First-principles data

With r2SCAN+rVV10, we obtain for LiCrSe2 (P-3m1) a V/N of 18 Å^3/atom.

Calculations on trigonal ordered Ga0.75Al0.25Se (P3m1, No. 156) with HSE06+D3 yield a calculated largest spacing between adjacent energy levels near the Fermi level of 1.840 eV and a calculated occupied-unoccupied gap of 1.840 eV.

Calculations on Cr substituting for Pt in fluorite-type PtAl2 (Fm-3m) (1 in 8) with optB88-vdW yield a density of electronic states g(E) within roughly 0.4 eV on either side of the Fermi level of 0.462 states/eV per atom, a spin polarisation near the Fermi level of -9.42 %, a total magnetization of the cell of 3.138 μB and a maximum site-projected spin moment of 2.845 μB.

Calculations on tetragonal Ir3Ni (P4/mmm, No. 123) with PBEsol yield a V/N of 13 Å^3/atom.

Calculations on W substituting for Mo in A15 Mo3Ge (Pm-3n) (8.33% W) with PBEsol+DMFT yield a maximum long-time d-shell magnetic moment in the paramagnetic phase of 0.078 μB and a maximum short-time (τ = 0) d-shell moment of 1.750 μB.

Calculations on rhombohedral Ga2Al5As7 (R3m, No. 160) with GW (G0W0@r2SCAN) yield a calculated largest spacing between adjacent energy levels near the Fermi level of 1.845 eV and a calculated occupied-unoccupied gap of 1.845 eV.

Calculations on tetragonal ordered Cs0.25Rb0.75SrSb (I4mm, No. 107) with PBEsol (remark: doubtful) yield an ε∞ (isotropic average) of 6.283 and a static refractive index n(0) averaged over directions of 2.506.

With PBEsol, we obtain for the (100) surface of Pr2CuO4 (I4/mmm) (3.9 Å film) a surface formation energy of 1.0 J m-2.

With HSE06, we obtain for a hexagonal Co3Ni3Cu(0001) slab (P63/m, No. 176) (10.0 Å slab) (remark: doubtful: the cells may be in different spin or electronic states, so their differences needn't come from the stated change) a density of electronic states g(E) within roughly 0.2 eV on either side of the Fermi level of 0.202 states/eV per atom, a spin polarisation near the Fermi level of 13.18 % and a maximum site-projected spin moment of 2.303 μB.

Calculations on Pd9Au2Zn (P4/mmm) with PBEsol yield a density of electronic states g(E) within roughly 0.4 eV on either side of the Fermi level of 1.063 states/eV per atom.

Calculations on a tetragonal Pd2Al(110) slab (I4/mmm, No. 139) (14.5 Å slab) with HSE06 yield a calculated band gap of 0.0 eV.

Calculations on a Ge_{P} center (site 2 of 2) in rhombohedral B2PSb (R3m, No. 160) (1 in every 18 substituted) with LDA (remark: doubtful: it includes the strain energy of another functional's geometry) yield an energy of substitution of 0.7 eV.

With r2SCAN, we obtain for an orthorhombic BaNd2CoO5(100) slab (Immm, No. 71) (3.7 Å slab) a calculated band gap of 1.4 eV.

With r2SCAN+SOC, we obtain for perovskite calcium ferrate(IV) (Pnma, No. 62) a magnetic moment of 0.8 μB/atom.

With MS1, we obtain for a neutral Hf_{i} center in tetragonal Li2CaHfF8 (I-4, No. 82) (24-atom host supercell) (remark: doubtful: differences from other cells or methods may come from unequal k-meshes, smearings or other settings) a maximum site-projected spin moment of 0.605 μB.

Calculations on a neutral V_{Hg} center in orthorhombic ordered Mg0.75Hg0.25S (Cmmm, No. 65) (32-atom host supercell) with r2SCAN (remark: doubtful: the moment doesn't fit the electron count, so bands are partly filled on this k-mesh) yield a calculated largest spacing between adjacent energy levels near the Fermi level of 1.418 eV and a calculated occupied-unoccupied gap of 0.000 eV.

Calculations on a rhombohedral Mg2LaAu4Zn(10-10) slab (R-3m, No. 166) (6.5 Å slab) with HSE06 yield a work function φ of 3.5 eV.

Calculations on a tetragonal ordered Cd0.4Hg0.4Zn0.2S(100) slab (I-4m2, No. 119) (8.1 Å slab) with HSE06 yield a calculated band gap of 2.1 eV.

With HSE06+D3(BJ), we obtain for a neutral Hf_{i} center in monoclinic HfTi2SnS8 (P2/m, No. 10) (24-atom host supercell) a calculated occupied-unoccupied gap of 0.000 eV.

Calculations on a trigonal HfTiN(11-20) slab (P3m1, No. 156) (6.2 Å slab) with r2SCAN yield a work function φ of 3.2 eV.

Calculations on the (100) surface of SrNi2Sb2 (P4/nmm) (4.5 Å film) with LDA (remark: doubtful: it includes the strain energy of another functional's geometry) yield a surface formation energy of 1.0 J m-2.

With r2SCAN+D3(BJ), we obtain for a 2D slab of rhombohedral Y2GeCl2 (R-3m, No. 166) (N = 2 layers) an energy of cleavage of 0.2 J m-2.

Calculations on a P_{C} center in rocksalt columbium carbide (1 in every 27 substituted) with r2SCAN (remark: doubtful) yield an energy of substitution of 1.4 eV.

With MACE-MPA-0 (machine-learned potential), we obtain for trigonal Mn2AlO6 (P-31m, No. 162) a modulus of rigidity (Hill average) of 84.12 GPa, an isotropic Young's modulus in the Voigt–Reuss–Hill (VRH) scheme of 215.0 GPa, an elastic constant C11 of 303.2 GPa, an elastic constant C12 of 109.3 GPa, an elastic constant C13 of 105.1 GPa and an elastic constant C33 of 223.0 GPa.